First-principles data

1. H3PO4-assisted SiF3-NHSiH3 + H2O reaction (aqueous Si–N cleavage, silicon nitride cluster model), 3 extra explicit H2O, [etchant] = 1 M, associative pathway: ωB97M-V/C-PCM//B3LYP-D4 (remark: this method missed its lab check) Gibbs energy of the first intermediate relative to the separated reactants (adduct, 25 °C) 2.9 kJ/mol
2. aqueous-phase scission of the silicon–oxygen bond in SiF3-OSiH3 (a molecular model for SiO2) by the F⁻ ion, 4 extra explicit H2O, [etchant] = 1 M, associative pathway: r2SCAN-D4/SMD//B3LYP-D4 (remark: this method missed its lab check) Gibbs energy of the first intermediate relative to the separated reactants (adduct, 25 °C) -34.1 kJ/mol, Gibbs energy of the second transition state relative to the separated reactants (Si-O forms, 25 °C) -15.5 kJ/mol, Gibbs energy of the second intermediate relative to the separated reactants (adduct, 25 °C) -34.1 kJ/mol, Gibbs energy of the third intermediate relative to the separated reactants (adduct, 25 °C) -8.7 kJ/mol, Gibbs energy of the fourth intermediate relative to the separated reactants (adduct, 25 °C) -16.7 kJ/mol, Gibbs energy of the fifth transition state relative to the separated reactants (Si-O breaks, 25 °C) -10.3 kJ/mol
3. the aqueous cleavage of the Sn-O bond of Sn(OH)3-OSn(OH)3 (a cluster model of SnO2) by HF2⁻, no further explicit waters, etchant at 1 mol/L, a path on which the metal first binds the new group: r2SCAN-D4/SMD//B3LYP-D4 (remark: this method missed its lab check; includes the metal's uptake of water; the metal may hold too few waters; with so few waters the separated reactants lie too high, so the etchant seems too reactive; forms with a further bridge, which can be much lower, were left out) Gibbs energy of the first intermediate relative to the separated reactants (with the bond whole and a new group other than water on the metal, 25 °C) -69.4 kJ/mol, Gibbs energy of the second transition state relative to the separated reactants (Sn-F forms, 25 °C) -35.7 kJ/mol, Gibbs energy of the second intermediate relative to the separated reactants (with the bond whole and a new group other than water on the metal, 25 °C) -101.9 kJ/mol, Gibbs energy of the third transition state relative to the separated reactants (H transfer, 25 °C) -60.0 kJ/mol
4. the aqueous cleavage of the Si-N bond of SiF3-NHSiH3 (a cluster model of silicon nitride) by water (helped by H2SO4), 3 further explicit waters, etchant at 1 mol/L, its parts already together, associative path: ωB97M-V/C-PCM//B3LYP-D4 (remark: this method missed its lab check) Gibbs energy of the first intermediate relative to the separated reactants (adduct, 25 °C) 51.6 kJ/mol, Gibbs energy of the second transition state relative to the separated reactants (H transfer, 25 °C) 47.1 kJ/mol, Gibbs energy of the second intermediate relative to the separated reactants (adduct, 25 °C) -5.7 kJ/mol, Gibbs energy of the third transition state relative to the separated reactants (Si-O forms and H transfer, 25 °C) 19.6 kJ/mol, Gibbs energy of the third intermediate relative to the separated reactants (adduct, 25 °C) -21.0 kJ/mol
5. hydrolysis of the Si-P bond of SiF3-PH2 (a cluster model of phosphorus-doped silicon) in aqueous solution, 3 additional explicit water molecules, pure water, associative mechanism: r2SCAN-D4/SMD//B3LYP-D4 (remark: this method missed its lab check) Gibbs energy of the first intermediate relative to the separated reactants (adduct, 25 °C) 6.9 kJ/mol, Gibbs energy of the second intermediate relative to the separated reactants (adduct, 25 °C) 5.7 kJ/mol, Gibbs energy of the third transition state relative to the separated reactants (2 H transfers, 25 °C) 26.9 kJ/mol, Gibbs energy of the third intermediate relative to the separated reactants (adduct, 25 °C) 1.8 kJ/mol, Gibbs energy of the fourth intermediate relative to the separated reactants (adduct, 25 °C) -36.1 kJ/mol, Gibbs energy of the fifth transition state relative to the separated reactants (Si-P breaks and H transfer, 25 °C) -30.5 kJ/mol